## clean copper (111) surface, reaction Ta(NtBu)(NMe2)3 → Ta(NtBu)(NMe2)2* + NMe2* (Ta(NtBu)(NMe2)3 = (tert-butylimido)tris(dimethylamido)tantalum) at a full inhibitor layer of aniline (bound by aniline → C6H6N* + ½ H2; 5.4 per nm²), less one molecule per cell,, 10 Pa gas pressure, 1.48 nm² cell
transition-state theory on rev-vdW-DF2//r2SCAN+rVV10 results
remark: not checked against measurements; a surface atom is drawn up, over an unknown barrier; from a constrained structure, not a true saddle; the final products' energy is unknown; the inhibitors move aside, over an unknown barrier; with estimated vibrations
lg(r_net / s⁻¹) per site, competing pathways excluded, T = 150 °C: -34.4
lg(r_net / s⁻¹) per site, competing pathways excluded, T = 250 °C: -28.9
lg(r_net / s⁻¹) per site, competing pathways excluded, T = 350 °C: -25.1

## disordered RuO2 adlayer on Ru(0001) with surface OH coverage of 3.8 per nm² (model of native RuOx on Ru), reaction MoCl5 → MoCl4* + Cl* at a full inhibitor layer of 3-hexyne (bound by hexyne → C6H10*; 0.6 per nm²), lateral cell area: 1.57 nm²
r2SCAN+rVV10 results
remark: not checked against measurements; one patch of a glass that a learned potential made
ΔE_rxn (separated reactants → adsorbed products): -2.03 eV

## bare Ru(0001), dicobalt hexacarbonyl tert-butylacetylene adsorbed on a full inhibitor layer of aniline (bound by aniline → C6H6N* + ½ H2; 1.9 per nm²), less one molecule per cell,, 1.57 nm² cell, gas at 10 Pa
transition-state theory on optB88-vdW//r2SCAN+rVV10 results
remark: not checked against measurements; with estimated vibrations
base-10 logarithm of the equilibrium fractional coverage of the intact adsorbate at 250 °C, without reactions: 0.0

## bare W(110), reaction [C2H6N]* + Hf(MeCp)2Me2 → Me* + [C2H6N]Hf(MeCp)2Me (Hf(MeCp)2Me2 = dimethylbis(methylcyclopentadienyl)hafnium) at a full inhibitor layer of bis(dimethylamino)dimethylsilane (bound by SiMe2(NMe2)2 → SiC4H12N* + C2H6N*; 1.3 per nm²), 1.48 nm² cell, gas at 10 Pa
transition-state theory on optB88-vdW//r2SCAN+rVV10 results
remark: not checked against measurements; from a constrained structure, not a true saddle; with estimated vibrations
log10 of the surface reaction rate constant relative to the adsorbed state, k in s⁻¹, T = 250 °C: -15.4

## clean platinum (111) surface, reaction C2H3O2* → C2H2O + HO* at a full inhibitor layer of acetic acid (bound by AcOH → C2H3O2* + ½ H2; 7.2 per nm²), lateral cell area: 1.67 nm²
RPBE//r2SCAN+rVV10 results
remark: r2SCAN+rVV10 missed its lab check on layers' densities and losses; other bonds change too; the products may lie far above their lowest places
reaction energy excluding product desorption: 1.32 eV

## amorphous HfO2 with 6.7 OH per nm², HfCl4 adsorbed on a full inhibitor layer of 1,2,4-triazole (bound by triazole + OH* → C2H2N3* + H2O; 4.2 per nm²), 1.19 nm² cell, gas at 10 Pa
transition-state theory on ωB97M-V//r2SCAN+rVV10 results
remark: not checked against measurements; one patch of a glass that a learned potential made; with estimated vibrations
base-10 logarithm of the equilibrium fractional coverage of the intact adsorbate at 250 °C, without reactions: -0.1

## dried a-SiO2 substrate with strained Si exposed at the surface and free OH at 1.4 groups/nm², reaction C6H6N* + H2 → aniline + H* at a full inhibitor layer of aniline (bound by aniline → C6H6N* + H*; 1.4 per nm²), 10 Pa gas pressure, 1.45 nm² cell
transition-state theory on r2SCAN+rVV10 results
remark: this method missed its lab check on layers' densities and losses; a higher saddle may lie on the way; a lower path may exist; one patch of a glass that a learned potential made; the slab has a lower form
lg(r_net / s⁻¹) per site, competing pathways excluded, T = 150 °C: -24.8
lg(r_net / s⁻¹) per site, competing pathways excluded, T = 250 °C: -19.5
lg(r_net / s⁻¹) per site, competing pathways excluded, T = 350 °C: -16.0
lg(r_net / s⁻¹) per site, competing pathways excluded, T = 450 °C: -13.4

## bare TiN(100), dicarbonyl(methylcyclopentadienyl)(nitrosyl)molybdenum adsorbed on a full inhibitor layer of butanethiol (bound by BuSH → C4H9S* + ½ H2; 5.6 per nm²), 1.78 nm² cell, gas at 10 Pa
transition-state theory on rev-vdW-DF2//r2SCAN+rVV10 results
remark: not checked against measurements; the reference layer relaxed to a lower form; with estimated vibrations
base-10 logarithm of the equilibrium fractional coverage of the intact adsorbate at 250 °C, without reactions: -11.2

## amorphous MoO3 with 4.1 OH per nm² (a model of molybdenum's native oxide), carrying the product of Ru(chd)(CO)3 → Ru(chd)(CO)2* + CO, reaction Ru(chd)(CO)2* + H2 → Ru(chd)(CO)2(H2) (which leaves the surface), lateral cell area: 1.46 nm²
r2SCAN+rVV10 results
remark: not checked against measurements; its electronic state is in doubt; one patch of a glass that a learned potential made; the precursor's own reaction is doubtful
ΔE_rxn (separated reactants → adsorbed products): 0.00 eV
E_des of the gaseous product: 1.19 eV

## amorphous Ta2O5, 4.7 OH per nm², after the RuCpEt(CO)2 reaction O-H* + RuCpEt(CO)2 → O-Ru(C5H5)(CO)2* + C2H6, H2 adsorbed, lateral cell area: 1.27 nm²
transition-state theory on r2SCAN+rVV10 results
remark: not checked against measurements; one patch of a glass that a learned potential made; the slab has a lower form
lg(k_des/s⁻¹), molecular desorption, T = 450 °C: 13.1

## β-Si3N4(0001) with 6.0 OH and 6.0 NH per nm², (benzene)(1,3-cyclohexadiene)ruthenium adsorbed, 1.50 nm² cell
transition-state theory on HSE06-D3(BJ)//r2SCAN+rVV10 results
remark: not checked against measurements; the slab has a lower form
Arrhenius activation energy of molecular desorption at 250 °C: 0.67 eV
lg(k_des/s⁻¹), molecular desorption, T = 150 °C: 10.1
lg(k_des/s⁻¹), molecular desorption, T = 250 °C: 11.7
lg(k_des/s⁻¹), molecular desorption, T = 350 °C: 12.7

## bare WC(0001), ending in W, reaction HfCl4 → HfCl3* + Cl* at a full inhibitor layer of (dimethylamino)trimethylsilane (bound by SiMe3(NMe2) → SiC4H12N* + CH3*; 1.1 per nm²), 0.88 nm² cell
r2SCAN+rVV10 results
reacting Hf–Cl bond distance at the saddle point: 2.57 Å
reacting Cl–W bond distance at the saddle point: 2.87 Å
reacting Hf–W bond distance at the saddle point: 2.86 Å